DFT results

MACE-MPA-0 (machine-learned potential) gives Sb substituting for Si in Sc4SiTe3 (I4/mmm) (1 in 4) a substitutional energy of -0.63 eV.